r2SCAN+rVV10 on r2SCAN geometries run on initially clean buckled-dimer Si(100)-p(2×2) with 13.5 F atoms added per nm², one impact of a neutral 75 eV Ar atom, incident along the normal, aimed at a point 0.1 Å from the middle of the widest gap between the top atoms, on a line that passes 1.44 Å from F 0.5 Å below the top and 0.89 Å from Si 3.5 Å below the top, slab at 0 K (remark: not checked against measurements; the slab is thin for this impact; one trajectory, not a mean) finished: ΔE_lasting = E(relaxed slab with Ar) + E(whatever left it, at rest) − E(untouched slab) − E(free Ar) = 10.91 eV